Computed values

According to DFT (r2SCAN), monoclinic Ba2NaO6Sc [C2] has a calculated density of 4.96 g/cm3 and an atomisation energy per atom of 5.01 eV per atom. At the DFT (r2SCAN) level, Zr4Rh4Si7 [I4/mmm] shows a calculated density of 6.97 g/cm3, a formation energy with respect to competing phases of 9 meV per atom, an atomisation energy per atom of 6.11 eV per atom and an electronic DOS g(EF) of 0.41 per eV per atom. At the DFT (PBE) level, tetragonal strontium magnesium ruthenium oxide (Sr2MgRuO6) [I4/m] shows a volume of 12.4 A^3/atom. At the r²SCAN+U level, K2ZnCrF6 [P4/mmm] shows an E_f of -2.85 eV per atom. At the r²SCAN+U+rVV10 level, triclinic H6MnNiO6 [P1] shows a net spin moment of 0.36 μB per atom. At the DFT (PBE) level, CuNiCl3 [Cmcm] shows a calculated density of 2.86 g/cm3, a formation energy with respect to competing phases of 91 meV per atom and an atomisation energy per atom of 3.01 eV per atom. At the DFT (r2SCAN) level, SrNi2B2 [C2/c] shows an E_f of -0.29 eV per atom. According to hybrid DFT (HSE06), cubic lithium copper hafnium selenide (LiCu3HfSe4) [P-43m] has an E_f of -0.89 eV per atom. At the a test of r²SCAN+rVV10's magnetic order (no splitting calculated) level, tetragonal magnesium manganese telluride (MgMn3Te4) [P-4m2] shows a mean altermagnetic spin-splitting energy calculated with the HSE06 hybrid functional of 0.000 eV. At the DFT (PBE) level, orthorhombic calcium tin fluoride (CaSn2F6) [Pmn21] shows a net spin moment of 0.00 μB per atom. According to r²SCAN+U, rhombohedral rubidium nickel palladium fluoride (Rb2NiPdF6) [R3m] has a calculated density of 4.75 g/cm3 and a formation energy with respect to competing phases of 19 meV per atom. According to hybrid DFT (HSE06), monoclinic BH4NaS4 [Pc] has a calculated minimum vertical gap between the valence and conduction bands of 5.09 eV. At the DFT (r2SCAN) level, cubic barium nickel tungsten oxide (Ba2NiWO6) [Fm-3m] shows a net spin moment of 0.00 μB per atom. According to r²SCAN+rVV10, tetragonal B3Na2O [I4/mmm] has a calculated density of 2.62 g/cm3, a formation energy with respect to competing phases of 34 meV per atom and an atomisation energy per atom of 4.87 eV per atom. At the DFT (PBE) level, GdCo3B2 [P6/mmm] shows a calculated density of 8.97 g/cm3, a formation energy with respect to competing phases of -9 meV per atom, an atomisation energy per atom of 5.67 eV per atom and an electronic DOS g(EF) of 0.57 per eV per atom. According to DFT (PBE), rhombohedral sodium niobium boride (Na2Nb3B10) [R-3m] has a net spin moment of 0.00 μB per atom.